{"formula": "Sn5OTe4", "sg": "R-3m", "xc": "r2SCAN", "DOS near EF (about ±0.2 eV) [states/eV per atom]": 0.174}
{"formula": "C6H8Al2O4", "sg": "P-1, triclinic", "xc": "rVV10", "bulk modulus [GPa]": 24}
{"formula": "InFe", "sg": "P6/mmm, hexagonal", "case": "uud spin arrangement", "xc": "PBEsol", "average nearest-neighbor distance [Å]": 2.631}
{"formula": "VPbS3", "sg": "Cmc21, orthorhombic", "xc": "OFR2", "remark": "doubtful: it includes the strain energy of another functional's geometry", "E_f [eV/atom]": -0.8}
{"formula": "Si4AsN3O2", "sg": "P1, triclinic", "case": "P1 ordering, 54% unlike pairs", "xc": "r2SCAN", "theoretical band gap Eg [eV]": 3.8}
{"formula": "Li3VO4", "sg": "P2/c", "case": "-2% uniaxial strain along [010]", "xc": "HSE06", "largest V–ligand distance in the first coordination shell [Å]": 1.851, "average transverse strain [%]": 0.339}
{"formula": "BaSe2Te", "sg": "P-421m, tetragonal", "xc": "PBEsol", "theoretical band gap Eg [eV]": 1.1}
{"formula": "Ni3CoFe2", "sg": "P2/m, monoclinic", "xc": "PBEsol", "net spin moment [Bohr magnetons per atom]": 1.5}
{"formula": "PdCoSi", "sg": "P4/nmm, tetragonal", "xc": "SevenNet-0 (machine-learned potential)", "remark": "without LO-TO splitting", "maximum zone-center phonon frequency (no LO-TO splitting) [1/cm]": 376}
{"formula": "Ge5Se7", "sg": "C2/m, monoclinic", "xc": "WC", "theoretical band gap Eg [eV]": 0.0}
{"formula": "B7N3Sb2As2", "sg": "P1", "xc": "PBEsol+D3", "theoretical direct band gap [eV]": 1.455}
{"formula": "silver gallium telluride", "sg": "I-42d, tetragonal", "xc": "PBEsol", "theoretical band gap Eg [eV]": 0.3, "experiment": "band gap = 1.32 eV (chalcopyrite, 298 K, direct)"}
{"formula": "2H-strontium nickelate", "case": "[1-100] axis strained uniaxially by +3%", "xc": "PBEsol", "E_strained − E_unstrained [meV/atom]": 4.888, "uniaxial stress σ (positive in tension) [GPa]": 4.351}
{"formula": "CuAl3P2Se2", "sg": "P-4m2", "xc": "vdW-DF-cx", "modulus of rigidity (Hill average) [GPa]": 33.22, "Hill Young's modulus EH [GPa]": 86.96, "single-crystal elastic constant C11 [GPa]": 131.1, "single-crystal elastic constant C12 [GPa]": 37.52, "single-crystal elastic constant C13 [GPa]": 60.45}
{"formula": "zinc chloride", "case": "two-dimensional crystal", "xc": "HSEsol", "theoretical band gap Eg [eV]": 6.2}
{"formula": "WSi2", "sg": "Pnma", "xc": "PBEsol", "DOS near EF (about ±0.4 eV) [states/eV per atom]": 0.106}
{"formula": "Al2Zn2Te5", "sg": "P-3m1, trigonal", "xc": "rev-vdW-DF2", "DOS near EF (about ±0.2 eV) [states/eV per atom]": 0.199}
{"formula": "Ga5Ba5Ge", "sg": "P-6m2, hexagonal", "xc": "r2SCAN", "mass per unit volume [g/cc]": 5.535, "average nearest-neighbor distance [Å]": 3.098, "a-axis length [Å]": 5.998, "unit cell dimension c [Å]": 10.67, "Ge-site bond length averaged over the 5 nearest neighbours [Å]": 3.467}
{"formula": "InCuBa2O3S", "sg": "P4/nmm, tetragonal", "case": "strained +4.5% in shear between [110] and [001]", "xc": "r2SCAN", "strong optical absorption onset E_onset at 10 μm⁻¹ [eV]": 2.931, "reflectivity at 589 nm [%]": 17.54, "real refractive index (589 nm)": 2.430, "Im(ñ) at 589 nm": 0.149, "real refractive index (193 nm)": 2.560, "Im(ñ) at 193 nm": 1.032}
{"formula": "Co5Pt4Mn", "sg": "P4/m, tetragonal", "xc": "PBEsol", "remark": "doubtful", "net spin moment [Bohr magnetons per atom]": 1.3}
{"formula": "cesium iodate", "sg": "R3m, rhombohedral", "case": "-1.6% equibiaxial strain in (0001)", "xc": "mBJ", "harmonic mean of the directional hole effective masses [m_e]": 1.001}
{"formula": "Al3In2P2Sb3", "sg": "Cm", "xc": "optB88-vdW", "harmonic mean of the directional hole effective masses [m_e]": 0.156}
{"formula": "Ni2RhCr", "sg": "F222, orthorhombic", "xc": "r2SCAN", "remark": "doubtful", "cell volume per atom [Å^3/atom]": 12}
{"formula": "NbZrGe2", "sg": "P-6m2, hexagonal", "case": "at 5 GPa", "xc": "v2-sregTM", "reflectivity at 589 nm [%]": 44.63, "real refractive index (589 nm)": 3.268, "Im(ñ) at 589 nm": 2.322, "real refractive index (193 nm)": 2.133, "Im(ñ) at 193 nm": 2.011}